A niobium–vacancy defect pair (Nb_Hf–v_O) in monoclinic HfO2 in P21/c, No. 14 (charge +2, spin 1/2, on the O site with 3 Hf at a mean 2.08 Å, about C1 symmetry, nucleus: Nb with 6 O at 1.92 to 2.24 Å, part of the defect and with the most spin) was studied in r2SCAN on HSE06 geometries (remark: not checked against measurements), where its ⁹³Nb quadrupolar coupling constant (CQ) equals 77.1 MHz.